Simulation summary

Calculations on tantalum diffusion in bulk body-centered cubic molybdenum with PBEsol (remark: the same calculation in r2SCAN missed its lab check) yield an activation energy for diffusion (including any defect formation energy) of 4.29 eV.